First-principles data

At the r2SCAN+rVV10 level, a loss peak (mostly the O-H stretch of OH bonded to Si) in the infrared difference spectrum (after less before, reacting groups only, field normal to the surface, 20 cm-1 line width) of the step O-SiMe3* + [AlMe2(OiPr)]2 → O-Al2Me3(OiPr)2* + SiMe4 (earlier: SiMe3(NMe2) binds at O-H and loses NMe2 as HNMe2) on α-cristobalite SiO2(101) with 4.9 single silanols per nm² (1.6 nm² cell) (remark: not checked against measurements; the product may have lower forms) shows a lost infrared intensity, normalised to one cell and quoted for a single line of matching height of 36 km/mol.
According to r2SCAN+rVV10, a loss peak (mostly the O-H stretch of OH bonded to Ga) in the infrared difference spectrum (after less before, reacting groups only, field normal to the surface, 20 cm-1 line width) of the step O-H* + O-SiH3* → (O)2SiH2* + H2 (earlier: SiH3(NiPr2) binds at O-H and loses NiPr2 as HNiPr2) on OH-terminated amorphous InGaZnO4 (6.9 OH nm⁻²) (1.2 nm² surface cell) (remark: not checked against measurements; one small patch, and a learned potential made the glass; the product may have lower forms) has a lost infrared intensity, normalised to one cell and quoted for a single line of matching height of 4.7 km/mol.